PtPdTe4 (space group C2/m), (110) surface, 4.0 Å film / r²SCAN / electronic DOS in a window of about ±0.2 eV centered on the Fermi energy: 0.654 states/eV per atom
Pd5In (space group R32, #155), gold incorporated on the palladium sublattice (next to 2 In and 10 Pd), 1 in 20 / r2SCAN+rVV10 / energy of substitution: -0.09 eV